Computed values

[rev-vdW-DF2] Al(CH3)2F adspecies on the Al termination of Ni2Al3(10-11): zero-point energy change on adsorption = 0.01 eV, net Bader charge on the adsorbate = -0.37 e, work function change on adsorption (one adsorbate per 1.21 nm²) = 0.41 eV, highest harmonic wavenumber of the adsorbate = 2988 cm-1
[rev-vdW-DF2] Ni(PF3)4 adspecies on the Al termination of NiAl(100) (remark: some starts fell apart, so it may be short-lived): zero-point energy change on adsorption = 0.01 eV, net Bader charge on the adsorbate = -0.16 e, work function change on adsorption (one adsorbate per 1.49 nm²) = -0.05 eV, highest harmonic wavenumber of the adsorbate = 890 cm-1
[rev-vdW-DF2] ZrCpCl3 adsorbed on Si-terminated ZrSi2(021) (axes c < a < b): zero-point energy change on adsorption = 0.02 eV, net Bader charge on the adsorbate = -0.36 e, work function change on adsorption (one adsorbate per 0.92 nm²) = -0.59 eV, highest harmonic wavenumber of the adsorbate = 3162 cm-1